First-principles data

When Ni3P(110)/NbP(001) is calculated with r2SCAN+rVV10 (remark: the work of separation and contact potential missed their lab checks), the interfacial work of separation is 2.41 J/m2 and the ΔΦ (film relative to the substrate) is 0.28 eV.
We ran r2SCAN shifted to the HSE06 gap on Na5OsO6 (C2/m) and found that its refractive index at 589 nm is 1.35.
We ran r2SCAN+rVV10 on Pd3S(001)/AlN(11-20) and found that its interfacial dipole energy is 0.60 eV.
We ran r2SCAN shifted to the HSE06 gap on Li2HfSe2S (Immm) and found that its direct contribution to the absorption coefficient at 589 nm is 7.2 per μm.
We ran HSE06 hybrid DFT on Rb2CaNp3O12 (C2/m) and found that its largest sphere-integrated Np moment magnitude is 0.96 μB.
When Au-197 Moessbauer spectrometry of Ca5AgAu2 (I4/mcm) is calculated with r2SCAN meta-GGA, the ΔEQ(Au) is -1.03 mm/s, the electric field gradient Vzz at Au is -9.63 ×10²¹ V/m² and the quadrupole asymmetry parameter for gold is 0.25.
When Ta2VMn3 (P63/mmc) is calculated with r2SCAN + SOC, the orbital moment per V atom (M ∥ c) is -0.074 μB, the orbital moment per Mn atom (M ∥ c) is -0.007 μB, the orbital moment μL of Ta for spins parallel to the a axis is -0.001 μB, the orbital moment μL of V for spins parallel to the a axis is -0.039 μB and the orbital moment μL of Mn for spins parallel to the a axis is -0.011 μB.
We ran r2SCAN+rVV10 with HSE06 band edges on the ZnCl2(010)/PbS(110) interface (remark: this method missed its lab check) and found that its band offset CBM(film) − CBM(substrate) is 2.66 eV.
When V on Zr's site in BaZr(BO3)2 (R-3) (in the growth that favours it most) is calculated with r2SCAN with HSE06 band edges, the ΔEf(q = +1) with the Fermi energy at the VBM is -1.37 eV, the ΔEf(q = 0) with the Fermi energy at the VBM is 0.76 eV, the ΔEf(q = -1) with the Fermi energy at the VBM is 4.02 eV and the ΔEf(q = -2) with the Fermi energy at the VBM is 8.90 eV.
We ran r2SCAN meta-GGA on Er5Au2Bi (I4/mcm) and found that its electric field gradient Vzz at Au is -19.6 ×10²¹ V/m², its quadrupole asymmetry parameter for gold is 0.59, its unsigned quadrupole coupling constant (QCC) of Au is 259 MHz and its max. NQR freq. (Au) is 137 MHz.
We ran r2SCAN + SOC on La2CoRuGe2 (P-4m2) and found that its orbital magnetic moment of lanthanum with spins along the b axis is -0.004 μB, its orbital magnetic moment of cobalt with spins along the b axis is 0.023 μB, its orbital moment per La atom (M ∥ c) is 0.000 μB and its orbital moment per Co atom (M ∥ c) is 0.023 μB.
We ran r2SCAN+U on Sr2La6Cu3IrO16 (C2/m) and found that its electric field gradient Vzz at Ir is -20.4 ×10²¹ V/m² and its quadrupole asymmetry parameter for iridium is 0.33.